PET-MAD-S 1.6 (machine-learned potential) predicts that substitutional gallium on the germanium site (site 1 of 2) in Ge2Sb2SnTe6 [Cm] (site fraction 1/6) (remark: doubtful: it includes the strain energy of another functional's geometry) has a substitution energy of -0.35 eV. PBE+D3(BJ) gives AsBi2SbSe3Te3 [Pm] a mean distance from Sb to its 6 nearest neighbours of 2.978 Å and a mean distance from As to its 6 nearest neighbours of 2.883 Å. DFT-PBE predicts that Cd2SSe [R-3m] has a volume of 22.2 Å³/atom. DFT-PBEsol predicts that CoCu [P-6m2] has a density of states within about 0.2 eV of the Fermi level of 1.035 states/eV per atom, a mean Fermi velocity of 3.121 10⁵ m/s, a spin polarisation near the Fermi level of -67.29 %, a largest spin moment on one atom of 1.619 μB, a shear modulus (Hill average) of 75.73 GPa and a Young's modulus (Hill average) of 202.3 GPa. DFT-PBEsol predicts that substitutional carbon on the nitrogen site (site 5 of 6) in AlGa5N6 [P3m1] (site fraction 1/24) has a lattice constant a of 3.174 Å, a lattice constant c of 15.53 Å, a mean distance from the doped site to its 4 nearest neighbours of 1.958 Å and a change in volume per atom of 0.652 %. DFT (LDA) predicts that substitutional silver on the cadmium site in Be3CdO4 [Pm] (site fraction 1/4) (remark: doubtful: it includes the strain energy of another functional's geometry) has a substitution energy of 2.25 eV. WC predicts that zinc-blende AlP has a longitudinal speed of sound in a polycrystal of 7.901 km/s, a transverse speed of sound in a polycrystal of 4.429 km/s and an elastic Debye temperature of 534.1 K. In the lab, it shows a Debye temperature of 687 K (300 K). DFT-PBEsol gives substitutional sulfur on the nitrogen site (site 2 of 2) in CN3Zr4 [C2/m] (16.7% S substitution) (remark: doubtful: the average over energy may be far from the value at the Fermi level itself, and can even change the other way) a density of states within about 0.4 eV of the Fermi level of 0.281 states/eV per atom. HSE06@PBE gives a sheet of SnGeS2 [Pmc21] (3 layers) a calculated smallest direct gap of 1.723 eV. DFT-PBEsol predicts that Al2O5Zr [Cmcm] has a mean electronic relative permittivity of 3.706 and a long-wavelength refractive index (mean over directions) of 1.925. DFT-HSE06 predicts that an isolated sheet of Bi2Te3 has an ionization potential of 5.83 eV. DFT-PBEsol gives AlIn2N6Sc3 [C2/m] an electron effective mass of 0.47 m_e.